| Formula | Symmetry | Case | Functional | Result |
|---|---|---|---|---|
| monoclinic Te3Se(110) surface | C2/m | - | r2SCAN+rVV10 | surface energy σ 0.20 J m⁻² |
| orthorhombic AlTiMg2B8 | Pmmm | - | DFT-r2SCAN | average volume per atom 9.0 Å3/atom |
| LiPtAl2 | Fm-3m | (331) surface | DFT-r2SCAN | vacuum work function 3.72 eV |
| rhombohedral FeScAlP3O12 | R3c | - | r2SCAN+U | D_calc 3.23 g/cm3 |